HSE06+D3(BJ) run on Sc2MgS4 (R-3m), +1.8% shear deformation between [11-20] and [1-100] finished: electron effective mass m* = 1.53 m₀
DFT (r2SCAN) run on In3P2As (I-4m2) finished: electron effective mass m* = 0.05 m₀
DFT-PBEsol run on Sr3Ge2O7 (I4/mmm), [110] axis strained uniaxially by +1.5% finished: electron effective mass m* = 0.35 m₀
r2SCAN+D3(BJ) run on B2S2O9 (C2) finished: electron effective mass m* = 0.64 m₀
HLE17 run on thortveitite (Sc2Si2O7), at a pressure of 10 GPa finished: electron effective mass m* = 2.76 m₀
HSE06+D3 run on C7H7NO2Te4 (P21/c) (remark: doubtful) finished: electron effective mass m* = 4.25 m₀
TASK run on Sb4SSe3Te2 (R3m) finished: electron effective mass m* = 0.21 m₀
mBJ run on MgCa2SO6 (Fm-3m) finished: electron effective mass m* = 0.55 m₀
AM05 run on AgCd2InSe4 (I-42m) (remark: doubtful: the gap is so narrow that the bands may be inverted) finished: electron effective mass m* = 0.04 m₀
TM run on VInMg2O6 (R3) finished: electron effective mass m* = 1.16 m₀
optB86b-vdW run on CaC2 (P-1) finished: electron effective mass m* = 0.44 m₀
WC run on cubic CaSiO3 perovskite (Pm-3m), -2.25% biaxial (001) strain at constant perpendicular cell length finished: electron effective mass m* = 0.54 m₀
SCAN run on Tl2SrBaI6 (R3), [0001] axis strained uniaxially by +4.5% finished: electron effective mass m* = 1.00 m₀
DFT (r2SCAN) run on Mg2Be4SeTe5 (Cm) (remark: doubtful) finished: electron effective mass m* = 0.38 m₀
DFT-PBEsol run on CsS3I (R3m) (remark: doubtful) finished: electron effective mass m* = 1.49 m₀
r2SCAN+D3(BJ) run on SiSe2 (P-3m1), +2.25% biaxial strain in the (0001) plane, other dimensions held finished: electron effective mass m* = 0.33 m₀
rev-vdW-DF2 run on TeCl (P-1) (remark: doubtful: it relaxed to a cell whose proportions differ from the given one's by over 8%) finished: electron effective mass m* = 0.29 m₀
DFT (LDA) run on delafossite AlAgO2 (R-3m), [11-20] axis strained uniaxially by +0.75% finished: electron effective mass m* = 0.51 m₀
WC run on NaSbF6 (Fm-3m) finished: electron effective mass m* = 0.96 m₀
DFT-PBEsol run on AuAg2K3As2 (C2/m), +2.4% (001) biaxial strain (remark: doubtful) finished: electron effective mass m* = 0.29 m₀
AM05 run on Pt2K4Te3Se (Cm), +1.6% biaxial (100) strain at constant perpendicular cell length (remark: doubtful) finished: electron effective mass m* = 0.41 m₀
MS0 run on C2H6Hg (P21/c) (remark: doubtful) finished: electron effective mass m* = 1.31 m₀
HSE06+D3(BJ) run on C4H11NO2 (P21/c), at 1.5 GPa finished: electron effective mass m* = 1.13 m₀
PBEsol+D3(BJ) run on C4H6N6Se3 (C2/c) (remark: doubtful) finished: electron effective mass m* = 5.96 m₀
DFT (r2SCAN) run on Al2In3PSb4 (C2) finished: electron effective mass m* = 0.06 m₀
DFT (r2SCAN) run on RhPbRbF6 (F-43m) finished: electron effective mass m* = 0.93 m₀
HISS run on C4H6N4O3S2 (P-1), at 3 GPa finished: electron effective mass m* = 2.17 m₀
DFT (r2SCAN) run on HfCs2F4I2 (I4/mmm) (remark: doubtful) finished: electron effective mass m* = 2.72 m₀
DFT (r2SCAN) run on GaZnAgS3 (Cm), +1% (001) biaxial strain finished: electron effective mass m* = 0.19 m₀
DFT-PBEsol run on CuKRbAs (P21/m) finished: electron effective mass m* = 0.39 m₀
rVV10 run on C10H10Ru (Pnma), +4.5% shear strain between [100] and [001] (remark: doubtful: the cell isn't fully relaxed) finished: electron effective mass m* = 1.32 m₀
DFT (LDA) run on NiAs-type BaO (P63/mmc), at 8 GPa finished: electron effective mass m* = 0.47 m₀ [experimental value: BaO (phase not stated) at ambient pressure: electron mass = 0.59 m_e (600 K, Hall mobility)]